DFT results

## bare Mo(110) versus amorphous SiO2 with 4.1 OH per nm², initial uptake of MoOF4 after the inhibitor aniline (100 Pa; a full layer wherever it stays), precursor at 10 Pa
transition-state theory on rev-vdW-DF2//r²SCAN+rVV10 (no better than guessing on published processes) results
remark: this method missed its lab check on sticking probabilities; first steps on ideal surfaces, not a film's selectivity; one patch of a glass that a learned potential made; the limits are for a further step that takes 1 s or no time; the slab has a lower form; this approach missed its lab check on selectivity
lower limit of the common logarithm of the Mo(110)-to-SiO2 uptake-rate ratio at 250 °C: -7.2
lower limit of the common logarithm of the Mo(110)-to-SiO2 uptake-rate ratio at 400 °C: -6.8
lower limit of the common logarithm of the Mo(110)-to-SiO2 uptake-rate ratio at 550 °C: -5.4
upper bound on log10 of the uptake-rate ratio, Mo(110) to SiO2, at 250 °C: 0.7
upper bound on log10 of the uptake-rate ratio, Mo(110) to SiO2, at 400 °C: -2.1
upper bound on log10 of the uptake-rate ratio, Mo(110) to SiO2, at 550 °C: -1.6